DFT results

Crystal; Symmetry; Theory; Remark; B_0 [GPa]; measured
NbRhCoGa; I-4m2, tetragonal; HSE06; -; 228; -
Hf4ZnGa; P4/mcc, tetragonal; PBEsol; -; 121; -
In2TiF6; C2/m, monoclinic; r2SCAN; doubtful: it relaxed to a cell whose proportions differ from the given one's by over 8%; 12; -
Ru3Pt5; P4/mmm, tetragonal; PBEsol; -; 307; -
Cu2SnS3; Imm2, orthorhombic; r2SCAN; -; 75; -
Sn14SiC; I-42m, tetragonal; PET-OMat-S (machine-learned potential); -; 40; -
Co2Ni3PtCu8; C2, monoclinic; EAM (force field); -; 153; -
CdZn3S3Te; Imm2; Stillinger-Weber (force field); -; 78; -
KAgReBr6; P312, trigonal; MACE-MPA-0 (machine-learned potential); -; 11; -
CaMoO4; P4/nbm, tetragonal; PBEsol; -; 83; CaMoO4 (I41/a): bulk modulus 83 GPa
TiNi4Al5; P4/mmm, tetragonal; PBEsol; -; 158; -
TaNbGe; Pnma; SevenNet-l3i5 (machine-learned potential); -; 189; -
Pd7Cu2; C2/m; r2SCAN; -; 180; -
Pd3Cu2Au3; Amm2, orthorhombic; EAM (force field); -; 163; -
MnFe2Ni2; R-3m, rhombohedral; PET-OMat-S (machine-learned potential); -; 152; -
ordered CaBiO2I0.75Br0.25; Cm, monoclinic; MACE-MPA-0+D3(BJ) (machine-learned potential); -; 54; -
WFe2Al; P4/mmm, tetragonal; EAM (force field); -; 144; -
Ta5Nb2N7; P-6m2, hexagonal; PET-OMAD-S (machine-learned potential); -; 309; -
MnCo4Al5; P4/mmm, tetragonal; PBEsol; -; 182; -
Rb2TlFeO4; I-4, tetragonal; r2SCAN; not the ground state; 49; -
Ca2SnSiO6; C2/m; rigid-ion Morse (force field); -; 173; -
ordered Sr0.75Ca0.25PdP; Pmm2, orthorhombic; PBEsol; -; 84; -
AgCuAl2Te4; I-42m, tetragonal; PET-OMat-S (machine-learned potential); -; 46; -
MgHf2In3; Cmmm, orthorhombic; PET-OMAD-S (machine-learned potential); -; 84; -
La2PtAs2; P63/mmc; PBEsol; -; 95; -
Ga6PAs2Sb3; Cm, monoclinic; MACE-MPA-0 (machine-learned potential); -; 53; -
CaPd2GeSi; I4mm, tetragonal; PET-OMAD-S (machine-learned potential); -; 98; -
RbKNaSb; P-3m1, trigonal; PBEsol; -; 14; -
CsPS3; Immm, orthorhombic; PET-MAD-S 1.6 (machine-learned potential); -; 9; -
Fe3Pt; I4/mmm, tetragonal; MEAM (force field); -; 202; -
InAlGaP2As; C2; HSE06; -; 77; -
Ca6MoWO12; R-3; PET-MAD-S 1.6 (machine-learned potential); -; 114; -